Computed values

gas-phase dissociative electron attachment e⁻ + Mo(dmae)2 → Mo(dmae) + dmae⁻, dmae: 2-dimethylaminoethoxo by r2SCAN-D4//ωB97X-D3(BJ) (remark: not checked against measurements; a ground state's spin is unsure) → thermochemical threshold at 0 K 3.12 eV